DFT results

crystal & space group & functional & result & experiment \\
\hline
Sc10Ge3Si3 & P-62m & r2SCAN meta-GGA & unscreened plasma frequency 1.7 eV; root-mean-square Fermi velocity 0.20 ×10⁶ m/s; logarithmic average phonon frequency ω_log 21 meV; coupling-weighted RMS phonon energy 26 meV; λ⟨ω²⟩ 160 meV²; λ-weighted median phonon energy 23 meV & - \\
Cs2PtF6 & P-3m1 & HSE06 hybrid DFT & optical permittivity ε_opt 2.40; refractive index 1.55; birefringence Δn 0.035; sub-bandgap reflectance 0.046; electronic polarizability αe 12.8 Å³ per formula unit & refractive index 1.573 (single crystal, middle principal value) \\